Simulation summary

* pristine (110) facet of Ta, ordered monolayer of the carboxylic acid C3H6O2 (R-COOH → RCOO* + ½ H2, R = ethyl), packing density 3.72 molecules/nm², 2 per supercell: rev-vdW-DF2 (remark: this kind of calculation missed its lab check; such changes were mostly too negative; a carboxylate has bent over, and binds through its carbon too) change in work function after coating (Δφ) -1.37 eV
* hydroxylated monoclinic HfO2(001) at a bridging-OH density of 7.6 nm⁻², ordered monolayer of the silanetriol C18H40O3Si (O-H* + R-Si(OH)3 → O-Si(OH)2R* + H2O, R = octadecyl), packing density 3.79 molecules/nm², 1 per supercell: rev-vdW-DF2 (remark: this kind of calculation missed its lab check; such changes were mostly too negative; the silanes aren't cross-linked) Φ_coated − Φ_uncoated (step in E_vac at zero band bending) -0.64 eV
* bare TiO2(110) in the rutile structure, ordered monolayer of the sulfonic acid C4H10O3S (R-SO3H → RSO3* + H*, R = butyl, H* on a surface anion), packing density 5.23 molecules/nm², 2 per supercell: r²SCAN+rVV10 on rev-vdW-DF2 geometries (remark: this kind of calculation missed its lab check; sensitive to the slab's thickness; such changes were mostly too negative; not every molecule is bonded to the surface; protons moved, so the layer isn't quite the equation's product) Φ_coated − Φ_uncoated (step in E_vac at zero band bending) -1.28 eV
* adsorbate-free RuO2(110), ordered monolayer of the sulfonic acid C12H26O3S (R-SO3H → RSO3* + H*, R = dodecyl, H* on a surface anion), packing density 5.1 molecules/nm², 2 per supercell: BEEF-vdW on rev-vdW-DF2 geometries (remark: this kind of calculation missed its lab check; r2SCAN+rVV10's magnetism here may be an artefact; such changes were mostly too negative; not every molecule is bonded to the surface; protons moved, so the layer isn't quite the equation's product; without spin, though the layer may be magnetic) change in work function after coating (Δφ) -0.90 eV